formula & space group & case & functional & remark & result & expt. \\
\hline
Ta₂Mg₅CaO₂N₆ & Pc & - & r²SCAN & - & ΔHf -1.66 eV atom⁻¹ & - \\
wurtzite gallium nitride & P6₃mc & - & HSE06 & - & ΔHf -0.56 eV atom⁻¹ & formation enthalpy -37.7 kcal/mol, or -0.817 eV/atom (standard heat of formation extracted from N2 equilibrium pressure curve, equilibrium N2 pressure) \\
Cs3AlBi2 & Immm & (110) surface & r2SCAN+rVV10 & - & surface energy γ 0.14 J/m² & - \\
dimorphite (As4S3) & Pnma & - & r2SCAN+rVV10 & - & elastic shear modulus 6 GPa; E 16 GPa & - \\
BaLiN & Pnma & - & Slack's formula on r2SCAN+rVV10's elastic constants & - & lattice thermal conductivity estimated with the Slack equation at 300 K 0.2 W/(m·K) & - \\
B2 GaCo & Pm-3m & - & r²SCAN & - & highest magnetic moment on any atom 0.72 μB; saturation magnetisation μ_0M_s 0.00 T; Fermi-level spin polarization magnitude 0.00 %; lowest energy among non-FM spin configurations, referenced to FM -39 meV per magnetic atom & - \\
VMg₂BiO₆ & Pnma & - & r2SCAN+rVV10 & - & total magnetic moment per atom 0.00 Bohr magnetons per atom & - \\
MoLaN₃ & C2/c & temperature: 300 & Boltzmann equation in PET-MAD, on a structure that the potential relaxed and DFT didn't & - & orientationally averaged κph at T = 300 K from the BTE with MLIP force constants 0.85 W/(m·K); κL along the highest-κL direction (BTE, MLIP, 300 K) 1.14 W/(m·K); κL along the lowest-κ direction at 300 K (MLIP, BTE) 0.66 W/(m·K); lattice thermal conductivity anisotropy ratio κ_max/κ_min at 300 K (BTE, machine-learned potential) 1.72; direction-averaged LTC in the isotopically pure limit at 300 K (MLP-based phonon BTE) 0.85 W/(m·K); mode-averaged relative phonon linewidth ⟨Γ/ω⟩ (MLFF + BTE, 300 K) 6.42 % & - \\
Tl2Ti2O7 & C2/m & - & r²SCAN & - & ΔHf -2.12 eV atom⁻¹ & - \\
GaAl2BO6 & Pnma & - & r²SCAN & - & elastic shear modulus 129 GPa; E 325 GPa & - \\
Zr₆C₅N & C2/m & - & r²SCAN & - & bulk modulus B 237 GPa & - \\
BiGeAsO₆ & P312 & - & r²SCAN & - & atomic volume 11.8 Å^3/atom & - \\
CdCsP₇ & R3 & - & r2SCANh & without LO-TO splitting & highest phonon wavenumber at q = 0 (without LO–TO splitting) 474 cm^-1 & - \\
BeSi₃B₂₁As₃ & P1 & - & HSE06 & - & calculated minimum vertical gap between the valence and conduction bands 2.45 eV & - \\
CdIn2SiP4 & I-42m & carriers: electrons & PBEsol, with HSE06's band energies & - & μe (best axis, full e–ph matrix elements) 1700 cm² V⁻¹ s⁻¹; μe ⊥ c (tetragonal, trigonal or hexagonal) 1700 cm² V⁻¹ s⁻¹; electron mobility along the c axis of a tetragonal, trigonal or hexagonal crystal 1400 cm² V⁻¹ s⁻¹; electron weighted mobility μw (mobility × DOS mass^(3/2)) 94 cm² V⁻¹ s⁻¹; electron momentum relaxation time 150 fs; magnitude of the Seebeck coefficient at an electron concentration of 10¹⁸ cm⁻³ in that model 210 μV/K & - \\
TiPbBa₂O₆ & Pmc2₁ & - & r²SCAN & - & electron density-of-states effective mass 0.53 m_0; valence-band DOS effective mass 6.59 m_0; closest approach in energy of the next band to the lowest conduction band in the vicinity of the CBM 2.25 eV; smallest principal value of the conduction-band effective mass tensor 0.46 m_0; maximum directional electron effective mass 0.58 m_0; magnitude of the exchange splitting of the conduction band edge 0.00 eV & - \\